Relaxed structures from a DFT study of interstitial O near the interface of SiO2 on the polar faces of Al0.25Ga0.75N

They can include metastable forms and reference structures, such as a clean host or a free molecule. Learned potentials proposed many of the starting structures, and made any amorphous part.

A periodic cell (Al20Ga59H6N75O74Si33), relaxed in r2SCAN:
267
Lattice="11.4786 0 0 -0.4415 11.4701 0 0.8757 -0.6175 24.9292" pbc="T T T"
N 8.501 7.154 0.482
N 2.299 8.816 0.454
N 4.637 11.036 0.602
N 9.409 4.136 0.688
N 3.297 5.691 0.743
N 0.164 6.423 0.723
N 5.423 7.908 0.7
N 6.245 4.872 0.758
N 1.88 0.379 0.874
N 10.381 1.113 0.935
N 7.232 1.883 0.878
N 1.04 3.37 0.86
N 10.763 9.544 0.854
N 7.795 10.308 0.85
N 4.137 2.677 0.97
Ga 10.296 7.692 1.239
Ga 4.098 9.277 1.229
Ga 3.75 0.825 1.311
Ga 8.036 5.387 1.258
Ga 1.924 7.009 1.283
Ga 7.226 8.496 1.309
Al 1.058 10.038 1.305
Ga 6.803 0.064 1.366
Ga 9.021 2.373 1.413
Ga 2.789 3.952 1.448
Ga 11.159 4.676 1.352
Al 5.024 6.15 1.392
Al 9.494 10.837 1.447
Al 0.601 1.631 1.466
Ga 5.917 3.148 1.514
N 8.042 5.436 3.249
N 10.28 7.709 3.22
N 4.112 9.212 3.232
N 1.108 9.968 3.216
N 6.783 0.074 3.314
N 3.733 0.839 3.29
N 0.634 1.63 3.33
N 11.176 4.675 3.296
N 5.013 6.204 3.291
N 1.979 7 3.269
N 7.167 8.471 3.261
N 9.453 10.782 3.32
N 8.983 2.392 3.357
N 5.917 3.192 3.425
N 2.813 3.983 3.378
Ga 1.958 0.315 3.889
Ga 10.332 1.111 3.941
Ga 9.398 4.197 3.935
Al 6.327 4.963 3.931
Al 3.269 5.736 3.921
Ga 0.169 6.469 3.883
Ga 8.522 7.21 3.901
Al 5.432 7.976 3.874
Al 2.39 8.747 3.896
Ga 10.788 9.488 3.876
Ga 7.67 10.26 3.926
Ga 4.58 11.008 3.927
Ga 7.219 1.861 3.978
Ga 4.129 2.638 3.955
Ga 1.036 3.421 3.96
N 1.946 0.334 5.834
N 6.333 4.966 5.826
N 3.24 5.75 5.823
N 5.423 8.021 5.787
N 2.413 8.732 5.822
N 10.784 9.505 5.824
N 10.327 1.106 5.875
N 7.2 1.832 5.914
N 4.122 2.642 5.894
N 1.001 3.437 5.89
N 9.449 4.207 5.883
N 0.193 6.445 5.858
N 8.532 7.239 5.856
N 7.632 10.302 5.883
N 4.607 11.002 5.894
Al 1.934 6.977 6.431
Al 6.774 0.081 6.493
Ga 3.707 0.835 6.488
Ga 0.624 1.616 6.485
Ga 8.989 2.391 6.469
Ga 5.905 3.18 6.497
Ga 2.788 3.951 6.465
Al 11.19 4.692 6.464
Ga 8.088 5.457 6.526
Ga 5.019 6.241 6.511
Ga 10.312 7.736 6.471
Ga 7.185 8.5 6.505
Al 4.15 9.249 6.461
Ga 1.065 10.026 6.468
Ga 9.441 10.774 6.459
N 11.192 4.668 8.349
N 1.936 6.96 8.331
N 6.772 0.107 8.39
N 3.681 0.886 8.441
N 0.658 1.576 8.429
N 8.985 2.382 8.39
N 2.818 3.915 8.401
N 10.288 7.769 8.419
N 4.187 9.231 8.376
N 1.079 10.094 8.435
N 9.45 10.766 8.396
N 5.872 3.224 8.452
N 8.043 5.442 8.479
N 5.068 6.244 8.507
N 7.145 8.479 8.471
Ga 2.389 8.756 8.929
Ga 10.319 1.101 8.988
Ga 7.213 1.91 9.038
Al 4.124 2.674 8.956
Ga 1.04 3.392 9.048
Ga 9.426 4.165 9.028
Ga 3.279 5.683 9.038
Ga 0.129 6.462 8.958
Ga 7.669 10.281 9.01
Ga 4.57 11.047 9.034
Al 1.969 0.372 9.062
Al 6.327 4.946 9.141
Ga 8.525 7.238 9.115
Ga 10.789 9.537 9.086
Al 5.433 8.007 9.156
N 4.091 2.728 10.794
N 10.309 1.123 10.894
N 9.44 4.107 10.938
N 0.166 6.49 10.885
N 2.372 8.687 10.868
N 7.706 10.292 10.928
N 2.001 0.4 11.009
N 7.255 1.921 10.995
N 1 3.316 10.994
N 3.208 5.721 11.02
N 4.546 11.033 11.017
N 6.321 4.927 11.101
N 8.547 7.243 11.059
N 5.356 8.081 11.149
N 10.84 9.582 11.086
Al 1.887 6.955 11.21
Ga 6.804 0.112 11.524
Ga 11.203 4.674 11.536
Ga 3.814 1.004 11.552
Al 0.561 1.548 11.574
Al 9.026 2.375 11.568
Ga 5.815 3.08 11.601
Al 3.961 9.349 11.647
Ga 1.193 10.063 11.577
Ga 9.445 10.835 11.55
Ga 2.756 3.894 11.668
Ga 8.164 5.406 11.666
Ga 7.231 8.542 11.694
Ga 4.978 6.213 11.786
Ga 10.344 7.744 11.754
O 4.99 1.941 13.062
O 2.706 9.84 13.08
O 11.732 0.988 13.202
H 2.798 3.796 13.19
O 6.963 -0.045 13.297
O 9.317 2.151 13.261
O 11.368 5.126 13.281
H 10.551 7.862 13.267
O 8.67 5.228 13.389
O 7.545 8.928 13.461
O 4.954 5.993 13.606
O 9.112 11.05 13.727
Si 10.307 1.103 13.968
Si 7.528 10.427 14.037
Si 10.059 5.235 14.203
O 3.192 7.683 14.441
Si 3.036 9.281 14.614
Si 5.133 2.247 14.677
O 6.297 3.414 14.737
Si 4.08 6.381 14.9
O 4.472 9.95 14.873
O 3.681 2.714 15.234
O 10.065 6.574 15.157
O 10.121 4.029 15.269
O 2.977 5.242 15.285
O 10.598 1.469 15.511
O 5.54 0.965 15.578
O 6.966 10.508 15.563
O 1.097 3.252 15.748
O 7.672 5.705 15.827
O 1.959 9.567 15.776
Si 5.397 10.865 15.842
Si 2.636 3.766 15.887
Si 7.012 4.193 15.988
Si 11.005 2.961 16.06
O 4.986 6.765 16.227
Si 8.905 6.742 16.252
O 8.694 8.361 16.492
O 10.995 9.745 16.556
O 8.017 3.146 16.686
O 5.78 4.431 17.02
Si 1.022 9.456 17.103
Si 9.562 9.492 17.288
O 4.959 10.415 17.325
O 2.847 3.843 17.47
O 8.777 10.892 17.533
O 10.476 3.032 17.61
Si 5.485 5.929 17.56
O 9.369 6.23 17.719
O 1.039 8.009 17.859
Si 8.894 3.036 18.046
O 1.547 10.565 18.177
O 6.811 6.385 18.421
O 4.232 5.879 18.568
Si 3.011 4.828 18.712
O 8.519 1.655 18.785
O 9.966 9.048 18.802
Si 8.56 0.057 18.89
O 1.648 5.652 18.896
Si 8.304 5.861 18.886
Si 5.135 10.657 18.915
O 8.44 4.245 19.045
Si 1.238 7.165 19.245
O 6.692 10.874 19.169
O 4.812 0.561 19.263
O 4.342 3.109 19.396
Si 1.9 -0.353 19.71
O 2.35 1.207 19.784
O 4.601 9.368 19.754
Si 3.906 1.646 20.022
O 3.262 3.916 20.068
O 2.435 7.856 20.068
O 9.414 -0.386 20.192
O 8.755 6.604 20.244
O 11.417 6.981 20.198
Si 10.097 9.944 20.161
O 11.468 10.783 20.261
Si 3.339 9.022 20.719
O 2.459 10.38 20.745
Si 10.05 7.207 21.016
O 9.934 8.806 21.287
O 4.333 1.822 21.558
O 5.806 -0.309 22.099
O 3.654 8.569 22.248
O 10.032 6.478 22.493
Si 5.276 1.105 22.631
O 6.142 8.602 23.17
O 5.337 4.115 23.269
O 11.45 4.308 23.278
O 1.534 7.299 23.264
O 6.478 1.888 23.392
O 10.236 1.904 23.377
O 8.777 4.072 23.386
O 2.747 4.67 23.375
O 7.393 6.224 23.408
O 1.576 0.859 23.504
Ga 6.04 10.336 23.549
O 8.221 -0.582 23.566
O 4.688 6.557 23.553
Si 2.698 8.349 23.558
O 8.725 8.315 23.586
O 2.029 9.844 23.638
O 10.36 10.328 23.627
Ga 7.022 3.681 23.742
Ga 1.195 5.556 23.697
Si 8.946 6.727 23.671
O 4.169 0.604 23.783
Si 10.213 3.447 23.799
Ga 11.306 0.574 23.885
Si 4.204 5.031 23.87
Si 6.146 7.203 23.854
Si 2.736 -0.085 24.043
Si 8.884 9.842 24.006
H 8.063 1.236 24.782
H 1.952 2.746 24.764
H 11.587 9.02 24.762
H 5.098 2.113 24.886

A periodic cell (Al20Ga59H6N75O74Si33, charge +1, net moment 1 μB), relaxed in r2SCAN:
267
Lattice="11.4786 0 0 -0.4415 11.4701 0 0.8757 -0.6175 24.9292" pbc="T T T"
N 2.285 8.835 0.443
N 8.489 7.174 0.481
N 4.61 11.066 0.572
N 9.399 4.152 0.684
N 6.236 4.891 0.746
N 3.286 5.711 0.731
N 0.154 6.439 0.712
N 5.415 7.932 0.686
N 1.878 0.412 0.841
N 1.029 3.389 0.848
N 10.752 9.566 0.837
N 7.775 10.323 0.828
N 10.369 1.129 0.923
N 7.22 1.9 0.861
N 4.129 2.691 0.948
Ga 10.288 7.712 1.229
Ga 4.087 9.3 1.21
Ga 6.783 0.082 1.342
Ga 3.738 0.845 1.314
Ga 11.149 4.693 1.344
Ga 8.027 5.404 1.252
Ga 1.912 7.027 1.274
Ga 7.215 8.513 1.302
Al 1.047 10.066 1.286
Ga 9.009 2.388 1.404
Ga 2.781 3.967 1.433
Al 5.014 6.172 1.379
Al 9.477 10.852 1.429
Al 0.59 1.651 1.452
Ga 5.906 3.166 1.497
N 8.035 5.448 3.243
N 10.274 7.722 3.211
N 4.105 9.227 3.217
N 1.101 9.986 3.2
N 6.772 0.087 3.296
N 3.724 0.853 3.284
N 0.627 1.642 3.317
N 8.973 2.403 3.349
N 11.17 4.687 3.29
N 5.006 6.218 3.28
N 1.972 7.013 3.26
N 7.16 8.484 3.253
N 9.442 10.794 3.305
N 5.909 3.204 3.41
N 2.807 3.995 3.366
Ga 1.948 0.329 3.881
Ga 10.324 1.123 3.928
Ga 4.123 2.652 3.947
Ga 1.031 3.433 3.949
Ga 9.391 4.208 3.926
Al 6.319 4.975 3.921
Al 3.263 5.747 3.91
Ga 0.163 6.481 3.874
Ga 8.515 7.222 3.89
Al 5.424 7.988 3.862
Al 2.382 8.761 3.882
Ga 10.78 9.502 3.86
Ga 7.66 10.273 3.912
Ga 4.573 11.019 3.916
Ga 7.209 1.871 3.966
N 1.942 0.341 5.827
N 6.328 4.971 5.82
N 3.236 5.755 5.815
N 8.527 7.244 5.849
N 5.419 8.026 5.779
N 2.408 8.739 5.812
N 10.779 9.513 5.812
N 10.323 1.113 5.867
N 7.195 1.838 5.906
N 4.119 2.648 5.889
N 0.999 3.444 5.884
N 9.445 4.213 5.877
N 0.189 6.451 5.852
N 7.627 10.309 5.875
N 4.602 11.008 5.886
Al 1.931 6.983 6.421
Ga 9.435 10.781 6.446
Al 6.769 0.087 6.483
Ga 3.704 0.841 6.481
Ga 0.62 1.623 6.476
Ga 8.983 2.397 6.459
Ga 5.901 3.185 6.492
Ga 2.787 3.958 6.458
Al 11.187 4.698 6.454
Ga 8.082 5.462 6.516
Ga 5.015 6.246 6.502
Ga 10.308 7.743 6.456
Ga 7.179 8.505 6.493
Al 4.146 9.255 6.451
Ga 1.061 10.032 6.454
N 11.191 4.668 8.345
N 1.938 6.959 8.328
N 6.77 0.106 8.384
N 3.682 0.885 8.44
N 0.659 1.577 8.423
N 8.985 2.382 8.386
N 2.822 3.916 8.399
N 10.287 7.77 8.409
N 4.189 9.229 8.369
N 1.077 10.094 8.425
N 9.449 10.769 8.387
N 5.873 3.223 8.454
N 8.041 5.439 8.476
N 5.07 6.242 8.505
N 7.144 8.476 8.466
Ga 0.13 6.463 8.944
Ga 2.391 8.758 8.916
Ga 10.322 1.102 8.982
Ga 7.214 1.906 9.033
Al 4.126 2.672 8.956
Ga 1.044 3.391 9.039
Ga 9.425 4.166 9.021
Ga 3.284 5.682 9.035
Ga 7.67 10.28 8.998
Ga 4.569 11.041 9.029
Al 1.968 0.369 9.051
Al 6.325 4.945 9.143
Ga 8.528 7.235 9.101
Ga 10.789 9.536 9.072
Al 5.431 8.003 9.152
N 4.096 2.722 10.8
N 10.316 1.119 10.891
N 9.449 4.098 10.94
N 0.165 6.488 10.873
N 2.375 8.686 10.855
N 7.709 10.285 10.916
N 2.002 0.388 11.006
N 7.263 1.91 10.992
N 1.008 3.313 10.987
N 3.213 5.718 11.027
N 8.553 7.23 11.048
N 4.545 11.019 11.021
N 6.323 4.923 11.118
N 10.839 9.575 11.076
Al 1.889 6.954 11.19
N 5.357 8.071 11.153
Ga 6.803 0.102 11.522
Ga 3.814 0.993 11.53
Ga 11.216 4.673 11.526
Ga 9.448 10.829 11.539
Al 0.569 1.547 11.569
Al 9.028 2.363 11.575
Ga 5.824 3.068 11.604
Ga 1.191 10.049 11.563
Ga 2.761 3.892 11.672
Ga 8.163 5.405 11.67
Ga 10.345 7.739 11.745
Ga 7.232 8.533 11.675
Al 3.959 9.334 11.66
Ga 4.976 6.212 11.817
O 5.054 1.929 13.064
O 2.712 9.744 13.107
O 11.753 1.006 13.202
H 2.805 3.789 13.196
O 6.984 -0.089 13.292
O 9.325 2.141 13.269
O 11.393 5.122 13.272
H 10.548 7.851 13.26
O 8.705 5.191 13.386
O 7.605 8.897 13.433
O 4.943 6.036 13.649
O 9.145 11.041 13.708
Si 10.33 1.1 13.968
Si 7.576 10.394 14.009
Si 10.099 5.212 14.212
O 3.171 7.649 14.642
Si 5.195 2.198 14.682
Si 3.027 9.253 14.669
O 6.353 3.362 14.797
O 4.482 9.916 14.871
Si 4.097 6.346 14.987
O 3.731 2.638 15.221
O 10.076 6.549 15.162
O 10.191 4.004 15.272
O 3.026 5.167 15.346
O 10.628 1.45 15.518
O 7.019 10.448 15.536
O 5.597 0.911 15.586
O 1.168 3.202 15.803
O 1.945 9.631 15.811
Si 5.456 10.81 15.802
Si 2.715 3.682 15.921
O 7.721 5.616 15.864
Si 11.068 2.932 16.072
Si 7.081 4.101 16.06
O 5.012 6.647 16.336
Si 8.929 6.685 16.278
O 8.681 8.296 16.52
O 10.947 9.748 16.601
O 8.105 3.056 16.743
O 5.875 4.321 17.127
Si 0.992 9.507 17.133
Si 9.522 9.436 17.332
O 5.054 10.318 17.297
O 3.024 3.696 17.503
O 10.576 3.03 17.627
O 8.657 10.786 17.62
Si 5.54 5.815 17.658
O 9.423 6.183 17.738
O 1.059 8.065 17.903
Si 9.008 2.995 18.095
O 1.471 10.659 18.194
O 6.871 6.322 18.479
Si 3.038 4.714 18.744
O 1.713 5.624 18.733
O 4.33 5.691 18.719
O 9.952 8.972 18.83
O 4.521 1.608 18.907
O 8.741 1.621 18.886
Si 8.376 5.812 18.922
Si 5.129 10.574 18.87
Si 8.532 0.04 18.971
O 8.523 4.199 19.082
O 6.971 -0.262 19.216
O 4.391 0.258 19.244
Si 1.288 7.107 19.209
Si 1.811 -0.346 19.76
O 4.591 9.348 19.763
O 2.144 1.232 20.01
O 3.128 3.717 20.02
O 2.519 7.729 20.047
Si 3.453 2.162 20.18
O 11.496 6.864 20.197
Si 10.059 9.868 20.192
O 11.345 10.83 20.244
O 8.833 6.555 20.275
O 8.805 10.87 20.27
Si 3.303 8.967 20.714
O 2.329 10.254 20.721
Si 10.143 7.132 21.04
O 10.062 8.727 21.314
O 4.392 1.986 21.457
O 5.754 -0.251 22.054
O 3.645 8.568 22.243
O 10.078 6.448 22.535
Si 5.25 1.183 22.566
O 6.13 8.636 23.155
O 6.469 1.929 23.333
O 5.331 4.146 23.254
O 11.476 4.279 23.277
O 2.746 4.701 23.347
O 1.518 7.321 23.258
O 10.193 1.916 23.375
O 8.78 4.11 23.381
O 7.389 6.247 23.393
O 8.191 -0.572 23.538
O 1.536 0.872 23.471
O 4.688 6.584 23.544
Ga 6.002 10.38 23.506
O 8.727 8.322 23.552
Si 2.686 8.367 23.558
O 2.044 9.876 23.618
O 10.329 10.347 23.603
O 4.105 0.713 23.684
Ga 7.021 3.719 23.727
Ga 1.183 5.571 23.688
Si 8.948 6.734 23.668
Si 10.207 3.46 23.795
Si 6.146 7.235 23.838
Ga 11.273 0.589 23.873
Si 4.198 5.061 23.861
Si 2.719 -0.045 24.01
Si 8.856 9.852 23.983
H 11.571 9.036 24.745
H 8.063 1.257 24.764
H 1.935 2.768 24.752
H 5.081 2.118 24.863

A periodic cell (Al20Ga59H6N75O74Si33, charge +2), relaxed in r2SCAN:
267
Lattice="11.4786 0 0 -0.4415 11.4701 0 0.8757 -0.6175 24.9292" pbc="T T T"
N 2.298 8.835 0.438
N 8.499 7.161 0.484
N 4.628 11.059 0.583
N 9.41 4.146 0.683
N 6.245 4.887 0.744
N 3.299 5.707 0.726
N 0.166 6.436 0.706
N 5.424 7.927 0.686
N 1.885 0.397 0.843
N 1.039 3.383 0.847
N 10.76 9.556 0.84
N 7.788 10.325 0.838
N 10.379 1.119 0.92
N 7.23 1.897 0.861
N 4.135 2.683 0.941
Ga 10.296 7.703 1.226
Ga 4.097 9.293 1.212
Ga 6.798 0.078 1.35
Ga 3.745 0.837 1.306
Ga 11.161 4.69 1.338
Ga 8.039 5.396 1.253
Ga 1.923 7.026 1.267
Ga 7.227 8.51 1.296
Al 1.055 10.054 1.287
Al 0.6 1.643 1.445
Ga 9.022 2.381 1.398
Ga 2.79 3.964 1.428
Al 5.025 6.169 1.379
Al 9.489 10.845 1.433
Ga 5.913 3.161 1.491
N 8.042 5.443 3.246
N 10.281 7.718 3.212
N 4.112 9.224 3.22
N 1.107 9.98 3.203
N 6.78 0.084 3.303
N 3.73 0.85 3.281
N 0.634 1.638 3.315
N 8.982 2.399 3.348
N 11.178 4.686 3.288
N 5.014 6.214 3.281
N 1.979 7.011 3.257
N 7.168 8.48 3.254
N 9.451 10.79 3.311
N 5.915 3.2 3.407
N 2.815 3.992 3.362
Ga 1.956 0.323 3.877
Ga 10.333 1.117 3.926
Ga 4.129 2.648 3.942
Ga 1.039 3.429 3.944
Ga 9.4 4.204 3.922
Al 6.325 4.971 3.92
Al 3.269 5.746 3.907
Ga 0.172 6.48 3.871
Ga 8.522 7.218 3.889
Al 5.431 7.985 3.863
Al 2.39 8.757 3.883
Ga 10.79 9.495 3.862
Ga 7.668 10.267 3.913
Ga 4.578 11.015 3.915
Ga 7.217 1.869 3.963
N 1.942 0.342 5.826
N 6.33 4.972 5.821
N 3.238 5.759 5.815
N 5.421 8.027 5.783
N 2.41 8.742 5.816
N 10.781 9.514 5.817
N 10.325 1.113 5.867
N 7.197 1.839 5.905
N 4.121 2.65 5.885
N 1.001 3.445 5.88
N 9.448 4.214 5.878
N 0.192 6.456 5.854
N 8.53 7.246 5.852
N 7.63 10.307 5.878
N 4.603 11.009 5.887
Al 1.934 6.987 6.423
Ga 9.436 10.78 6.448
Al 6.77 0.087 6.483
Ga 3.706 0.843 6.477
Ga 0.623 1.625 6.473
Ga 8.984 2.398 6.457
Ga 5.903 3.187 6.489
Ga 2.79 3.962 6.452
Al 11.191 4.702 6.451
Ga 8.083 5.463 6.514
Ga 5.016 6.249 6.503
Ga 10.31 7.743 6.458
Ga 7.18 8.504 6.497
Al 4.147 9.256 6.455
Ga 1.064 10.033 6.458
N 11.19 4.678 8.344
N 1.935 6.968 8.334
N 6.77 0.109 8.385
N 3.68 0.892 8.434
N 0.655 1.583 8.42
N 8.981 2.386 8.383
N 5.871 3.228 8.45
N 2.817 3.925 8.394
N 10.283 7.777 8.418
N 4.187 9.233 8.376
N 1.074 10.1 8.432
N 9.446 10.772 8.391
N 8.039 5.447 8.476
N 5.066 6.248 8.506
N 7.142 8.481 8.473
Al 4.123 2.676 8.947
Ga 0.133 6.469 8.947
Ga 2.39 8.766 8.93
Ga 10.32 1.105 8.982
Ga 7.211 1.91 9.032
Ga 1.043 3.394 9.032
Ga 9.425 4.169 9.016
Ga 3.281 5.689 9.038
Ga 7.668 10.284 9.009
Ga 4.566 11.048 9.031
Al 1.969 0.377 9.053
Al 6.32 4.95 9.142
Ga 8.524 7.239 9.109
Ga 10.79 9.543 9.08
Al 5.427 8.008 9.163
N 4.08 2.739 10.787
N 10.303 1.127 10.887
N 9.443 4.108 10.93
N 0.155 6.507 10.883
N 2.368 8.701 10.876
N 7.702 10.292 10.928
N 2 0.408 11.005
N 7.251 1.922 10.991
N 0.991 3.324 10.98
N 3.203 5.73 11.028
N 4.541 11.036 11.011
N 6.312 4.932 11.114
N 8.54 7.245 11.062
N 10.833 9.593 11.094
Al 1.883 6.97 11.211
N 5.351 8.08 11.164
Ga 6.79 0.113 11.527
Ga 11.203 4.683 11.524
Ga 3.812 1.01 11.551
Al 0.557 1.554 11.567
Al 9.016 2.376 11.573
Ga 5.808 3.081 11.599
Ga 1.191 10.076 11.571
Ga 9.431 10.843 11.569
Ga 2.752 3.904 11.655
Ga 8.146 5.407 11.672
Ga 10.333 7.752 11.738
Ga 7.215 8.547 11.705
Al 3.96 9.356 11.672
Ga 4.966 6.221 11.829
O 4.99 1.923 13.037
O 2.77 9.808 13.116
O 11.733 0.985 13.188
H 2.752 3.796 13.184
O 6.954 -0.066 13.297
O 9.323 2.155 13.261
O 11.372 5.115 13.27
H 10.495 7.873 13.27
O 8.685 5.159 13.38
O 7.556 8.924 13.467
O 4.929 6.003 13.652
O 9.113 11.051 13.7
Si 10.314 1.101 13.961
Si 7.535 10.425 14.043
Si 10.076 5.197 14.21
O 3.18 7.665 14.552
Si 5.124 2.235 14.653
O 6.266 3.42 14.709
Si 3.076 9.271 14.666
O 4.525 9.907 14.944
Si 4.055 6.347 14.969
O 10.042 6.554 15.129
O 3.66 2.675 15.19
O 10.169 4.015 15.29
O 2.949 5.194 15.309
O 10.609 1.444 15.504
O 5.552 0.968 15.556
O 6.998 10.528 15.576
O 1.114 3.209 15.836
O 7.653 5.669 15.798
O 2.02 9.624 15.826
Si 2.654 3.715 15.915
Si 5.43 10.886 15.857
Si 7.009 4.152 15.972
Si 11.017 2.918 16.09
Si 8.885 6.698 16.243
O 4.927 6.662 16.341
O 8.688 8.313 16.486
O 11.033 9.637 16.502
O 8.039 3.092 16.611
O 5.819 4.343 17.062
Si 1.048 9.461 17.121
Si 9.608 9.427 17.25
O 5.006 10.527 17.381
O 2.976 3.75 17.489
O 8.884 10.864 17.456
O 10.457 2.953 17.625
Si 5.487 5.818 17.646
O 9.365 6.152 17.691
O 1.119 8.023 17.893
Si 8.861 2.952 18.004
O 1.45 10.635 18.192
O 6.83 6.324 18.443
O 8.437 1.561 18.704
O 4.315 5.671 18.747
Si 8.689 -0.013 18.833
Si 3.02 4.697 18.781
O 9.998 8.994 18.769
O 4.324 1.293 18.932
O 1.718 5.633 18.894
Si 8.32 5.767 18.875
Si 5.356 10.53 18.942
O 8.4 4.148 19.006
O 6.923 10.599 19.172
Si 1.298 7.148 19.264
O 5.372 0.601 19.554
Si 1.883 -0.412 19.767
O 4.729 9.283 19.754
O 2.037 1.199 20.007
O 3.124 3.626 19.991
O 9.644 -0.327 20.1
O 2.495 7.857 20.085
Si 3.402 2.066 20.186
O 8.82 6.448 20.241
O 11.469 6.984 20.22
Si 10.142 9.839 20.159
O 11.611 10.426 20.439
O 2.675 10.454 20.612
Si 3.421 9.018 20.702
Si 10.066 7.135 21.012
O 9.787 8.717 21.248
O 4.295 1.939 21.5
O 5.84 -0.24 22.055
O 3.684 8.621 22.251
O 10.06 6.464 22.516
Si 5.235 1.163 22.552
O 5.35 4.158 23.233
O 1.563 7.3 23.232
O 6.144 8.633 23.159
O 6.434 1.95 23.319
O 11.48 4.285 23.273
O 2.758 4.677 23.349
O 10.211 1.907 23.38
O 8.795 4.102 23.376
O 7.392 6.233 23.398
O 8.209 -0.571 23.546
O 1.559 0.873 23.481
O 4.694 6.581 23.535
Si 2.704 8.369 23.543
Ga 6.021 10.372 23.532
O 8.718 8.312 23.595
O 2.016 9.859 23.605
O 10.345 10.33 23.596
O 4.143 0.627 23.692
Ga 7.038 3.743 23.722
Ga 1.2 5.564 23.677
Si 8.952 6.726 23.672
Si 10.222 3.453 23.792
Si 6.153 7.229 23.838
Ga 11.29 0.575 23.862
Si 4.205 5.057 23.858
Si 2.724 -0.071 24.011
Si 8.871 9.847 23.988
H 11.581 9.031 24.747
H 8.083 1.246 24.764
H 1.945 2.761 24.751
H 5.093 2.11 24.856
